Simulation summary

| Crystal | Symmetry | System | Functional | Remark | Result | experiment |
|---|---|---|---|---|---|---|
| bismuth tellurobromide | P21/m | - | LDA | - | volume 34 Å³/atom | - |
| NbV3C4 | Pmm2 | - | PBEsol | - | density of states within about 0.2 eV of the Fermi level 0.690 states/eV per atom; shear modulus (Hill average) 62.71 GPa; Young's modulus (Hill average) 171.7 GPa; Poisson's ratio (Hill average) 0.369; longitudinal speed of sound in a polycrystal 7.631 km/s; transverse speed of sound in a polycrystal 3.479 km/s | - |
| Ag2Au | Immm | - | HSE12s | - | computed band gap 0.0 eV | - |
| AlAs3Ga3P | Pmm2 | - | evGW@r2SCAN | - | computed band gap 2.0 eV | - |
| AlBNP | Pmm2 | -3% (010) biaxial strain | HSE06 | - | volume 11 Å³/atom | - |
| isoferroplatinum (FePt3) | - | +1.6% (001) biaxial strain | r2SCAN+rVV10 | not the ground state | density of states within about 0.2 eV of the Fermi level 0.744 states/eV per atom; mean Fermi velocity 4.193 10⁵ m/s; spin polarisation near the Fermi level -27.13 %; largest spin moment on one atom 3.524 μB | unstrained FePt3 (Cu3Au type, Pm-3m): ordered moment 3.3 μB (for Fe, atomically ordered, neutron diffraction) |
| Au4BiCd2Sb2Sn3 | I-42m | - | MS1 | doubtful | density of states within about 0.4 eV of the Fermi level 0.346 states/eV per atom | - |
| CaFHO | Pmn21 | - | rMS-RPBEl | - | computed band gap 5.6 eV | - |